Calculated properties

With LDA, we obtain for Sc$_4$CdGa$_{11}$ (Amm2) (small pair separation) a D(E) averaged from about 0.4 eV below to about 0.4 eV above E$_F$ of 0.360 states/eV per atom.
With HSE, we obtain for a W dopant on a Nb site (W$_{Nb}$) in Zr$_3$NbC$_2$N$_2$ (P$\bar{6}$m2) (1/4 substitution) a D(E) averaged from about 0.4 eV below to about 0.4 eV above E$_F$ of 0.256 states/eV per atom.
Calculations on Hf2Ir2Co2InAl (P-4m2) with GGA-PBEsol yield a D(E) averaged from about 0.4 eV below to about 0.4 eV above E$_F$ of 0.464 states/eV per atom, a spin polarization near the Fermi level of 23.77 % and a maximum local spin moment of 0.945 μ_B.
Calculations on tantalum(IV) sulfide (TaS$_2$) (R$\bar{3}$m) with vdW-DF3-opt1 yield a D(E) averaged from about 0.4 eV below to about 0.4 eV above E$_F$ of 0.458 states/eV per atom.
Calculations on a neutral Zn monovacancy (V$_{Zn}$) in Cu$_4$ZnAl$_3$ (Pmma) (32 atoms/cell) with LDA yield a D(E) averaged from about 0.4 eV below to about 0.4 eV above E$_F$ of 0.221 states/eV per atom.
With GGA-PBEsol, we obtain for Ni substituting for Ru (site 4 of 4) in Ru2Co3 (P3m1) (8.33% Ni) a D(E) averaged from about 0.4 eV below to about 0.4 eV above E$_F$ of 1.098 states/eV per atom, a spin polarization near the Fermi level of -14.94 %, a total spin magnetic moment of the cell of 24.47 μ_B and a maximum local spin moment of 1.672 μ_B.
With r²SCAN, we obtain for a neutral Rh monovacancy (V$_{Rh}$) in CrIr$_2$Rh (I$\bar{4}$m2) (32 atoms/cell) a D(E) averaged from about 0.4 eV below to about 0.4 eV above E$_F$ of 0.963 states/eV per atom, a spin polarization near the Fermi level of 11.83 %, a total spin magnetic moment of the cell of 17.37 μ_B and a maximum local spin moment of 2.660 μ_B.
With GGA-PBEsol, we obtain for a neutral Ag interstitial in Ag2CuSnSe4 (I-4) (32-atom cell) a D(E) averaged from about 0.4 eV below to about 0.4 eV above E$_F$ of 0.442 states/eV per atom.
With HSE03, we obtain for a Pb dopant on a Cu site (Pb$_{Cu}$) (6-fold site) in BaCu$_4$P$_2$ (R$\bar{3}$m) (1/16 substitution) a D(E) averaged from about 0.4 eV below to about 0.4 eV above E$_F$ of 0.152 states/eV per atom.
Calculations on a N dopant on an O site (N$_{O}$) (next to 2 Ta) in Ba$_2$TaRuO$_6$ (P4/mmm) (1/24 substitution) with HSE yield a D(E) averaged from about 0.4 eV below to about 0.4 eV above E$_F$ of 0.068 states/eV per atom, a spin polarization near the Fermi level of -99.93 %, a total spin magnetic moment of the cell of 5 μ_B and a maximum local spin moment of 0.825 μ_B.
With GGA-PBEsol, we obtain for Ca$_2$TaIr$_4$Ga$_3$ (C222) (remark: doubtful: it relaxed to a cell whose proportions differ from the given one's by over 8%) a D(E) averaged from about 0.4 eV below to about 0.4 eV above E$_F$ of 0.496 states/eV per atom.
Calculations on a Cl dopant on a S site (Cl$_{S}$) (4-fold site) in RuCo$_8$S$_8$ (I4/mmm) (1/16 substitution) with mBEEF yield a D(E) averaged from about 0.4 eV below to about 0.4 eV above E$_F$ of 0.501 states/eV per atom.